Task: estimate the HSE06 (partly with r²SCAN force constants) + T-matrix and Boltzmann transport result for Sn on Zn's site in zinc-blende ZnSe (F-43m) (charge +2, no free-carrier scattering, 1e20 defects/cm³) (remark: the same calculation in r2SCAN missed its lab check on dopants that give free carriers; the defect's scattering is probably a little low; the change in the bonds probably reaches beyond the atoms calculated).
Answer: mean phonon relaxation rate due to defect scattering at 0.5 THz 0.039 ns⁻¹, mean phonon relaxation rate due to defect scattering at 1 THz 0.81 ns⁻¹, mean phonon relaxation rate due to defect scattering at 1.5 THz 8.4 ns⁻¹, mean phonon relaxation rate due to defect scattering at 2 THz 62 ns⁻¹ and mean phonon relaxation rate due to defect scattering at 3 THz 32 ns⁻¹

Q: What does r²SCAN + T-matrix and Boltzmann transport give for an interstitial Al atom (Al(i)) in C (Fd-3m) (charge +2, 1 unpaired electron, no free-carrier scattering, 1e20 defects/cm³) (remark: this method missed its lab check on dopants that give free carriers; leaves out scattering by the defect's spin or reorientation)?
A: The mean phonon relaxation rate due to defect scattering at 4 THz is 1.0 ns⁻¹, the mean phonon relaxation rate due to defect scattering at 6 THz is 7.5 ns⁻¹, the mean phonon relaxation rate due to defect scattering at 8 THz is 61 ns⁻¹, the mean phonon relaxation rate due to defect scattering at 12 THz is 270 ns⁻¹, the mean phonon relaxation rate due to defect scattering at 16 THz is 200 ns⁻¹ and the mean phonon relaxation rate due to defect scattering at 24 THz is 200 ns⁻¹.

Q: What does HSE06 (partly with r²SCAN force constants) + T-matrix and Boltzmann transport give for an Ir-on-C substitution (IrC) in 4H-SiC (4H polytype, quasi-cubic (k) C site, charge +1, no free-carrier scattering, 1e20 defects/cm³) (remark: the same calculation in r2SCAN missed its lab check on dopants that give free carriers; the defect's scattering is probably a little low; from a small supercell, whose images affect the defect strongly)?
A: The mean phonon relaxation rate due to defect scattering at 2 THz is 300 ns⁻¹, the mean phonon relaxation rate due to defect scattering at 3 THz is 510 ns⁻¹, the mean phonon relaxation rate due to defect scattering at 4 THz is 38 ns⁻¹, the mean phonon relaxation rate due to defect scattering at 6 THz is 36 ns⁻¹, the mean phonon relaxation rate due to defect scattering at 8 THz is 99 ns⁻¹ and the mean phonon relaxation rate due to defect scattering at 12 THz is 120 ns⁻¹.

Q: What does HSE06 (partly with r²SCAN force constants) + T-matrix and Boltzmann transport give for an Au-on-Ga substitution (AuGa) in GaInZnO4 (R3m) (ordered model, neutral, 1e20 defects/cm³) (remark: the same calculation in r2SCAN missed its lab check; the real, disordered material conducts heat much less well)?
A: The mean phonon relaxation rate due to defect scattering at 0.5 THz is 0.035 ns⁻¹, the mean phonon relaxation rate due to defect scattering at 1 THz is 0.83 ns⁻¹, the mean phonon relaxation rate due to defect scattering at 1.5 THz is 38 ns⁻¹, the mean phonon relaxation rate due to defect scattering at 2 THz is 40 ns⁻¹, the mean phonon relaxation rate due to defect scattering at 3 THz is 57 ns⁻¹ and the mean phonon relaxation rate due to defect scattering at 4 THz is 67 ns⁻¹.

Q: What does HSE06 (partly with r²SCAN force constants) + T-matrix and Boltzmann transport give for an interstitial H atom (H(i)) in zincblende GeSi (ordered model, charge -1, no free-carrier scattering, 1e20 defects/cm³) (remark: the same calculation in r2SCAN missed its lab check on dopants that give free carriers; from a small supercell, whose images affect the defect strongly; the real, disordered material conducts heat much less well)?
A: The mean phonon relaxation rate due to defect scattering at 0.5 THz is 0.0051 ns⁻¹, the mean phonon relaxation rate due to defect scattering at 1 THz is 0.089 ns⁻¹, the mean phonon relaxation rate due to defect scattering at 1.5 THz is 0.55 ns⁻¹, the mean phonon relaxation rate due to defect scattering at 2 THz is 2.8 ns⁻¹, the mean phonon relaxation rate due to defect scattering at 3 THz is 45 ns⁻¹ and the mean phonon relaxation rate due to defect scattering at 4 THz is 24 ns⁻¹.

Q: What does PBEsol (partly with r²SCAN force constants) + T-matrix and Boltzmann transport give for a Cr-on-Ga substitution (CrGa) in β-Ga2O3 (octahedral Ga site, neutral, 3 unpaired electrons, 1e20 defects/cm³) (remark: the same calculation in r2SCAN missed its lab check; leaves out scattering by the defect's spin or reorientation)?
A: The mean phonon relaxation rate due to defect scattering at 1.5 THz is 0.20 ns⁻¹, the mean phonon relaxation rate due to defect scattering at 2 THz is 0.87 ns⁻¹, the mean phonon relaxation rate due to defect scattering at 3 THz is 3.5 ns⁻¹, the mean phonon relaxation rate due to defect scattering at 4 THz is 18 ns⁻¹ and the mean phonon relaxation rate due to defect scattering at 6 THz is 35 ns⁻¹.

Q: What does PBEsol (partly with r²SCAN force constants) + T-matrix and Boltzmann transport give for interstitial O in wurtzite AlN (P63mc) (charge +1, 1 unpaired electron, no free-carrier scattering, 1e20 defects/cm³) (remark: the same calculation in r2SCAN missed its lab check on dopants that give free carriers; the defect's scattering is probably a little low; leaves out scattering by the defect's spin or reorientation)?
A: The mean phonon relaxation rate due to defect scattering at 2 THz is 0.58 ns⁻¹, the mean phonon relaxation rate due to defect scattering at 3 THz is 4.2 ns⁻¹, the mean phonon relaxation rate due to defect scattering at 4 THz is 29 ns⁻¹, the mean phonon relaxation rate due to defect scattering at 6 THz is 160 ns⁻¹, the mean phonon relaxation rate due to defect scattering at 8 THz is 120 ns⁻¹ and the mean phonon relaxation rate due to defect scattering at 12 THz is 58 ns⁻¹.

Task: estimate the r²SCAN + T-matrix and Boltzmann transport result for Hf on Al's site in alpha-Al2O3 (R-3c) (neutral, 1 unpaired electron, 1e20 defects/cm³) (remark: this method missed its lab check; leaves out scattering by the defect's spin or reorientation).
Answer: mean phonon relaxation rate due to defect scattering at 2 THz 5.0 ns⁻¹, mean phonon relaxation rate due to defect scattering at 3 THz 190 ns⁻¹, mean phonon relaxation rate due to defect scattering at 4 THz 430 ns⁻¹, mean phonon relaxation rate due to defect scattering at 6 THz 81 ns⁻¹, mean phonon relaxation rate due to defect scattering at 8 THz 88 ns⁻¹ and mean phonon relaxation rate due to defect scattering at 12 THz 140 ns⁻¹

Task: estimate the r²SCAN + T-matrix and Boltzmann transport result for a Ca-on-Sn substitution (CaSn) in rutile SnO2 (charge -2, no free-carrier scattering, 1e20 defects/cm³) (remark: this method missed its lab check on dopants that give free carriers; the defect's scattering is probably a little low).
Answer: mean phonon relaxation rate due to defect scattering at 1.5 THz 0.84 ns⁻¹, mean phonon relaxation rate due to defect scattering at 2 THz 2.4 ns⁻¹, mean phonon relaxation rate due to defect scattering at 3 THz 21 ns⁻¹, mean phonon relaxation rate due to defect scattering at 4 THz 52 ns⁻¹, mean phonon relaxation rate due to defect scattering at 6 THz 120 ns⁻¹ and mean phonon relaxation rate due to defect scattering at 8 THz 93 ns⁻¹

Q: What does HSE06 (partly with r²SCAN force constants) + T-matrix and Boltzmann transport give for F on O's site in wurtzite ZnO (P63mc) (charge +1, no free-carrier scattering, 1e20 defects/cm³) (remark: the same calculation in r2SCAN missed its lab check on dopants that give free carriers; the defect's scattering is probably a little low)?
A: The mean phonon relaxation rate due to defect scattering at 1.5 THz is 0.48 ns⁻¹, the mean phonon relaxation rate due to defect scattering at 2 THz is 2.6 ns⁻¹, the mean phonon relaxation rate due to defect scattering at 3 THz is 37 ns⁻¹ and the mean phonon relaxation rate due to defect scattering at 4 THz is 32 ns⁻¹.

Task: estimate the HSE06 (partly with r²SCAN force constants) + T-matrix and Boltzmann transport result for a C-on-O substitution (CO) in monoclinic HfO2 (threefold O site, charge +4, C relaxed off the site, like an interstitial beside a vacancy, no free-carrier scattering, 1e20 defects/cm³) (remark: the same calculation in r2SCAN missed its lab check on dopants that give free carriers; the defect's scattering is probably a little low; the host's anharmonic force constants fit less well than usual).
Answer: mean phonon relaxation rate due to defect scattering at 1.5 THz 17 ns⁻¹, mean phonon relaxation rate due to defect scattering at 2 THz 60 ns⁻¹, mean phonon relaxation rate due to defect scattering at 3 THz 120 ns⁻¹, mean phonon relaxation rate due to defect scattering at 4 THz 130 ns⁻¹, mean phonon relaxation rate due to defect scattering at 6 THz 160 ns⁻¹ and mean phonon relaxation rate due to defect scattering at 8 THz 170 ns⁻¹

Q: What does PBEsol (partly with r²SCAN force constants) + T-matrix and Boltzmann transport give for an Y-on-Ga substitution (YGa) in GaP (neutral, 1e20 defects/cm³) (remark: the same calculation in r2SCAN missed its lab check; from a small supercell, whose images affect the defect strongly)?
A: The mean phonon relaxation rate due to defect scattering at 0.5 THz is 0.085 ns⁻¹, the mean phonon relaxation rate due to defect scattering at 1 THz is 2.1 ns⁻¹, the mean phonon relaxation rate due to defect scattering at 1.5 THz is 83 ns⁻¹, the mean phonon relaxation rate due to defect scattering at 2 THz is 92 ns⁻¹ and the mean phonon relaxation rate due to defect scattering at 3 THz is 63 ns⁻¹.

Q: What does HSE06 (partly with r²SCAN force constants) + T-matrix and Boltzmann transport give for a Ti-on-Ga substitution (TiGa) in GaN (charge +1, no free-carrier scattering, 1e20 defects/cm³) (remark: the same calculation in r2SCAN missed its lab check on dopants that give free carriers; the defect's scattering is probably a little low; from a small supercell, whose images affect the defect strongly)?
A: The mean phonon relaxation rate due to defect scattering at 1 THz is 0.026 ns⁻¹, the mean phonon relaxation rate due to defect scattering at 1.5 THz is 0.13 ns⁻¹, the mean phonon relaxation rate due to defect scattering at 2 THz is 0.40 ns⁻¹, the mean phonon relaxation rate due to defect scattering at 3 THz is 1.7 ns⁻¹, the mean phonon relaxation rate due to defect scattering at 4 THz is 4.3 ns⁻¹ and the mean phonon relaxation rate due to defect scattering at 6 THz is 24 ns⁻¹.

Q: What does r²SCAN + T-matrix and Boltzmann transport give for an As-on-B substitution (AsB) in zincblende BP (F-43m) (charge +1, 1 unpaired electron, no free-carrier scattering, 1e20 defects/cm³) (remark: this method missed its lab check on dopants that give free carriers; leaves out scattering by the defect's spin or reorientation)?
A: The mean phonon relaxation rate due to defect scattering at 1.5 THz is 0.30 ns⁻¹, the mean phonon relaxation rate due to defect scattering at 2 THz is 1.2 ns⁻¹, the mean phonon relaxation rate due to defect scattering at 3 THz is 16 ns⁻¹, the mean phonon relaxation rate due to defect scattering at 4 THz is 570 ns⁻¹, the mean phonon relaxation rate due to defect scattering at 6 THz is 79 ns⁻¹ and the mean phonon relaxation rate due to defect scattering at 8 THz is 110 ns⁻¹.

Task: estimate the PBEsol (partly with r²SCAN force constants) + T-matrix and Boltzmann transport result for a Ti substitutional (TiGe) in Ge (neutral, 1e20 defects/cm³) (remark: the same calculation in r2SCAN missed its lab check; from a small supercell, whose images affect the defect strongly; the host's gap nearly or wholly closes in this functional).
Answer: mean phonon relaxation rate due to defect scattering at 0.5 THz 0.27 ns⁻¹, mean phonon relaxation rate due to defect scattering at 1 THz 6.8 ns⁻¹, mean phonon relaxation rate due to defect scattering at 1.5 THz 140 ns⁻¹, mean phonon relaxation rate due to defect scattering at 2 THz 120 ns⁻¹, mean phonon relaxation rate due to defect scattering at 3 THz 69 ns⁻¹ and mean phonon relaxation rate due to defect scattering at 4 THz 6.4 ns⁻¹

Task: estimate the HSE06 (partly with r²SCAN force constants) + T-matrix and Boltzmann transport result for an I-on-P substitution (IP) in InP (charge +2, no free-carrier scattering, 1e20 defects/cm³) (remark: the same calculation in r2SCAN missed its lab check on dopants that give free carriers; the defect's scattering is probably a little low).
Answer: mean phonon relaxation rate due to defect scattering at 0.5 THz 0.10 ns⁻¹, mean phonon relaxation rate due to defect scattering at 1 THz 4.0 ns⁻¹, mean phonon relaxation rate due to defect scattering at 1.5 THz 100 ns⁻¹, mean phonon relaxation rate due to defect scattering at 2 THz 66 ns⁻¹ and mean phonon relaxation rate due to defect scattering at 3 THz 69 ns⁻¹